Calculated properties

r²SCAN predicts that Hf1 Mg1 Zn6 (space group Amm2) has a ⟨V<sub>Bader</sub>⟩(Mg) of 6.0 Å3, a ⟨V<sub>Bader</sub>⟩(Hf) of 15.8 Å3 and a ⟨V<sub>Bader</sub>⟩(Zn) of 17.4 Å3.
r²SCAN predicts that Ca2YIn3 (space group P4/mmm) has a ⟨V<sub>Bader</sub>⟩(Ca) of 15.5 Å3, a ⟨V<sub>Bader</sub>⟩(Y) of 18.8 Å3 and a ⟨V<sub>Bader</sub>⟩(In) of 38.7 Å3.
r²SCAN predicts that C1 La2 N2 O4 Si1 (space group P2<sub>1</sub>/c) has a ⟨V<sub>Bader</sub>⟩(La) of 18.2 Å3, a ⟨V<sub>Bader</sub>⟩(Si) of 2.8 Å3, a ⟨V<sub>Bader</sub>⟩(C) of 5.8 Å3, a ⟨V<sub>Bader</sub>⟩(O) of 14.5 Å3 and a ⟨V<sub>Bader</sub>⟩(N) of 15.7 Å3.
r2SCAN+rVV10 gives C<sub>18</sub>H<sub>22</sub>Cl<sub>4</sub>N<sub>6</sub>O<sub>4</sub>Pt (space group P-1) a ⟨V<sub>Bader</sub>⟩(Pt) of 13.8 Å3, a ⟨V<sub>Bader</sub>⟩(C) of 9.4 Å3, a ⟨V<sub>Bader</sub>⟩(O) of 16.0 Å3, a ⟨V<sub>Bader</sub>⟩(N) of 11.5 Å3, a ⟨V<sub>Bader</sub>⟩(H) of 5.7 Å3 and a ⟨V<sub>Bader</sub>⟩(Cl) of 30.7 Å3.
r2SCAN+rVV10 gives C10H22PPt (space group P-1) a ⟨V<sub>Bader</sub>⟩(Pt) of 23.9 Å3, a ⟨V<sub>Bader</sub>⟩(C) of 9.5 Å3, a ⟨V<sub>Bader</sub>⟩(P) of 13.2 Å3 and a ⟨V<sub>Bader</sub>⟩(H) of 6.8 Å3.
r2SCAN+rVV10 predicts that C12H14Cl8N2Sb2 (space group P-1) has a ⟨V<sub>Bader</sub>⟩(N) of 10.7 Å3, a ⟨V<sub>Bader</sub>⟩(H) of 6.1 Å3, a ⟨V<sub>Bader</sub>⟩(Sb) of 20.5 Å3, a ⟨V<sub>Bader</sub>⟩(C) of 10.6 Å3 and a ⟨V<sub>Bader</sub>⟩(Cl) of 32.6 Å3.
r2SCAN+rVV10 predicts that O7 P4 (space group P2<sub>1</sub>/c) has a ⟨V<sub>Bader</sub>⟩(P) of 11.3 Å3 and a ⟨V<sub>Bader</sub>⟩(O) of 15.3 Å3.
r²SCAN predicts that La2 Mg4 Pt1 Rh1 (space group Amm2) has a ⟨V<sub>Bader</sub>⟩(La) of 26.2 Å3, a ⟨V<sub>Bader</sub>⟩(Mg) of 12.1 Å3, a ⟨V<sub>Bader</sub>⟩(Rh) of 42.5 Å3 and a ⟨V<sub>Bader</sub>⟩(Pt) of 42.6 Å3.
r²SCAN gives La1 Pd1 Pt1 Sb2 (space group P4/nmm) a ⟨V<sub>Bader</sub>⟩(La) of 23.3 Å3, a ⟨V<sub>Bader</sub>⟩(Pd) of 21.1 Å3, a ⟨V<sub>Bader</sub>⟩(Pt) of 24.9 Å3 and a ⟨V<sub>Bader</sub>⟩(Sb) of 22.9 Å3.
r²SCAN gives La1 Nb1 O6 Sr2 (space group P2<sub>1</sub>/c) a ⟨V<sub>Bader</sub>⟩(Sr) of 16.9 Å3, a ⟨V<sub>Bader</sub>⟩(La) of 18.2 Å3, a ⟨V<sub>Bader</sub>⟩(Nb) of 9.0 Å3 and a ⟨V<sub>Bader</sub>⟩(O) of 14.9 Å3.
r2SCAN+rVV10 predicts that Ba1 Cd1 Sb2 Yb1 (space group Cmc2<sub>1</sub>) has a ⟨V<sub>Bader</sub>⟩(Ba) of 30.3 Å3, a ⟨V<sub>Bader</sub>⟩(Yb) of 18.6 Å3, a ⟨V<sub>Bader</sub>⟩(Cd) of 24.4 Å3 and a ⟨V<sub>Bader</sub>⟩(Sb) of 43.9 Å3.
r2SCAN+rVV10 predicts that Li4ZnBr6 (space group Cc) has a ⟨V<sub>Bader</sub>⟩(Li) of 4.1 Å3, a ⟨V<sub>Bader</sub>⟩(Zn) of 13.2 Å3 and a ⟨V<sub>Bader</sub>⟩(Br) of 41.8 Å3.